First-principles data

formula  space group  system  theory  remark  result
zincite (ZnO)  -  Sn–F complex (Sn_Zn–F_O), charge +1, atom: Sn with 3 O at 2.09 to 2.10 Å, part of the defect  r2SCAN ΔSCF  such values missed their lab check, which had only other elements  Sn 3d core-level shift with respect to Sn_Zn in the +2 charge state -1.67 eV; initial-state component of the Sn 3d XPS chemical shift, referenced to tin substituting for zinc in the +2 charge state -1.49 eV; Sn 3d XPS shift due to final-state effects (referenced to tin substituting for zinc in the +2 charge state) -0.18 eV
α-quartz SiO₂  -  H–Sn complex (Hᵢ–Sn_Si), charge +1, atom: Sn with 4 O at 1.89 to 2.09 Å, part of the defect  PBEsol ΔSCF on r2SCAN geometries  such values missed their lab check, which had only other elements  Sn 3d core-level shift with respect to Sn_Si in the 0 charge state 1.53 eV
rutile SnO2  P42/mnm  interstitial H, charge +1, atom: Sn with 6 O at 2.02 to 2.21 Å, 2.6 Å from the defect  PBEsol ΔSCF on r2SCAN geometries  such values missed their lab check, which had only other elements  Sn 3d BE shift vs. pristine crystal 0.58 eV
diamond-cubic Ge  Fd-3m  N on Ge's site next to Sn on Ge's site, at the measured lattice, charge +1, atom: Sn with 1 N at 2.29 Å and 3 Ge at 2.63 to 2.64 Å, part of the defect  r2SCAN ΔSCF  such values missed their lab check, which had only other elements; one k-point can split like atoms by about 0.3 eV; less sure, as charge may have moved towards the hole  Sn 3d core-level shift with respect to Sn_Ge in the 0 charge state 0.78 eV; Sn 3d XPS shift due to final-state effects (referenced to tin substituting for germanium in the 0 charge state) 0.03 eV
zincblende Si₀.₅Ge₀.₅  F-43m  H–Sn complex (Hᵢ–Sn_Ge), an ordered alloy, charge -1, atom: Sn with 4 Si at 2.56 to 2.72 Å, part of the defect  r2SCAN ΔSCF  such values missed their lab check, which had only other elements; the reference defect: metastable, as the same atoms form a lower defect; one k-point can split like atoms by about 0.3 eV  Sn 3d core-level shift with respect to Sn_Ge in the 0 charge state -0.71 eV; initial-state component of the Sn 3d XPS chemical shift, referenced to tin substituting for germanium in the 0 charge state -0.63 eV; Sn 3d XPS shift due to final-state effects (referenced to tin substituting for germanium in the 0 charge state) -0.08 eV
diamond cubic Si  Fd-3m  H–Sn complex (Hᵢ–Sn_Si), charge +1, atom: Sn with 1 H at 1.85 Å and 3 Si at 2.50 to 2.52 Å, part of the defect  PBEsol ΔSCF on r2SCAN geometries  such values missed their lab check, which had only other elements; one k-point can split like atoms by about 0.3 eV  Sn 3d core-level shift with respect to Sn_Si in the 0 charge state 0.92 eV
HfSiO4  I41/amd  Sn on Hf's site, charge -2, atom: Sn with 8 O at 2.31 to 2.51 Å, part of the defect  r2SCAN ΔSCF  such values missed their lab check, which had only other elements  Sn 3d core-level shift with respect to Sn_Hf in the 0 charge state -3.42 eV; initial-state component of the Sn 3d XPS chemical shift, referenced to tin substituting for hafnium in the 0 charge state -3.36 eV; Sn 3d XPS shift due to final-state effects (referenced to tin substituting for hafnium in the 0 charge state) -0.06 eV
baddeleyite-type HfO₂  -  vacancy–Sn complex (Vac_O–Sn_Hf), charge 0, on the O site with 3 Hf at 2.04 to 2.14 Å, atom: Sn with 5 O at 2.12 to 2.38 Å, part of the defect  HSE06 ΔSCF on r2SCAN geometries  such values missed their lab check, which had only other elements  Sn 3d core-level shift with respect to Sn_Hf in the 0 charge state -0.77 eV
C  Fd-3m  Sn on C's site next to a vacancy of C, charge -2, atom: Sn with 14 C at 2.08 to 2.70 Å, part of the defect  PBEsol ΔSCF on r2SCAN geometries  such values missed their lab check, which had only other elements  Sn 3d core-level shift with respect to Sn_C in the 0 charge state -2.61 eV
α-SnO  P4/nmm  vacancy–vacancy complex (Vac_Sn–Vac_O), charge 0, atom: Sn with 4 O at 2.13 to 2.47 Å, 4.3 Å from the defect  HSE06 ΔSCF on r2SCAN geometries  such values missed their lab check, which had only other elements  Sn 3d BE shift vs. pristine crystal 0.13 eV
α-GaN  -  F–Sn complex (Fᵢ–Sn_Ga), charge 0, atom: Sn with 1 F at 2.04 Å and 4 N at 2.06 to 2.10 Å, part of the defect  HSE06 ΔSCF on r2SCAN geometries  such values missed their lab check, which had only other elements  Sn 3d core-level shift with respect to Sn_Ga in the +1 charge state -0.62 eV
InGaZnO₄  P2/m  Sn–Al complex (Sn_In–Al_Ga), Ga and Zn ordered in rows, charge +1, on the In site with 6 O at 2.17 to 2.23 Å, atom: Sn with 6 O at 2.08 to 2.14 Å, part of the defect  PBEsol ΔSCF on r2SCAN geometries  such values missed their lab check, which had only other elements  Sn 3d core-level shift with respect to Sn_Ga in the +1 charge state -0.29 eV